DFT results

TlNiUS3 (Cmcm); DFT-HSE06; theoretical bandgap energy: 1.81 eV
Na3VO2S2 (Pbca); DFT-HSE06; theoretical bandgap energy: 3.38 eV
Ba2Cu3O4I2 (I4/mmm); DFT-HSE06; theoretical bandgap energy: 1.88 eV
Na2(OH)Cl (P21/m); DFT-r2SCAN; theoretical bandgap energy: 4.69 eV
Rb5NpF9 (Cmc21); r2SCAN+U; theoretical bandgap energy: 2.61 eV
Sr4Ir6O19 (I23); DFT-HSE06; theoretical bandgap energy: 0.56 eV
Sr2InIrO6 (C2/m); DFT-HSE06; theoretical bandgap energy: 1.39 eV
Y6Sb3AsS2 (C2/m); r2SCAN+rVV10; theoretical bandgap energy: 0.00 eV
C12H22ClNO4 (P21); DFT-HSE06; theoretical bandgap energy: 6.30 eV
Y7Ir2Bi2 (Imm2); DFT-r2SCAN; theoretical bandgap energy: 0.00 eV
Cu2PdAsSe4 (I-4); DFT-r2SCAN; theoretical bandgap energy: 0.00 eV
CsLiNbF6 (P312); DFT-HSE06; theoretical bandgap energy: 2.44 eV
NaTlMnBr6 (P312); DFT-HSE06; theoretical bandgap energy: 1.13 eV
LuTa3O9 (P21/m); DFT-HSE06; theoretical bandgap energy: 4.98 eV
CaAu(SeO3)2 (C2/c); DFT-HSE06; theoretical bandgap energy: 2.33 eV
Tl2AgGdI6 (P-3); r2SCAN+rVV10; theoretical bandgap energy: 2.14 eV
CdV2O4 (I41/a); DFT-HSE06; theoretical bandgap energy: 2.79 eV
Ga5Sn4 (I4/mmm); DFT-r2SCAN; theoretical bandgap energy: 0.00 eV
C9H13Cl2CoNS2 (P-1); DFT-HSE06; theoretical bandgap energy: 3.51 eV
Y3Ir2Cu (Pnma); DFT-r2SCAN; theoretical bandgap energy: 0.00 eV
Mg3ZnO4 (Pm-3m); DFT-HSE06; theoretical bandgap energy: 4.21 eV
Li3SmDy2S6 (C2/m); DFT-HSE06 (remark: 4f levels left out); theoretical bandgap energy: 2.79 eV
Cs2LiCaBr5 (Cmc21); DFT-HSE06; theoretical bandgap energy: 5.54 eV
In2Bi (Fmmm); r2SCAN+rVV10; theoretical bandgap energy: 0.00 eV
RbTlSiTe2S (C2/m); DFT-HSE06; theoretical bandgap energy: 2.23 eV
BiRe2O6 (C2/c); DFT-HSE06; theoretical bandgap energy: 0.00 eV
Zr6AlS2 (Pnnm); DFT-r2SCAN; theoretical bandgap energy: 0.00 eV
Rb2MgSe2 (Ibam); r2SCAN+rVV10; theoretical bandgap energy: 2.80 eV
LaCu5Ga7 (Imm2); DFT-r2SCAN; theoretical bandgap energy: 0.00 eV
Mn8O13F3 (P1); DFT-HSE06; theoretical bandgap energy: 0.06 eV
C6H7NO2S (Pc); DFT-HSE06; theoretical bandgap energy: 4.92 eV
Ge2SiAs3 (C2/m); DFT-HSE06; theoretical bandgap energy: 1.20 eV